First-principles data

Formula  Symmetry  System  Theory  Electronic DOS in a window of about ±0.2 eV centered on the Fermi energy [states/eV per atom]
TiTaC2  P4/mmm, #123  (110) face, 4.4 Å film  DFT-PBEsol  0.362
NiZnSn2  P-3m1, #164  (10-10) face, 3.6 Å film  DFT (LDA)  0.680
PdTe2 (palladium ditelluride)  P-3m1, #164  -  revPBE  0.500
Hf2ZrCN2  Imm2, #44  (010) face, 4.5 Å film  DFT-PBE  0.383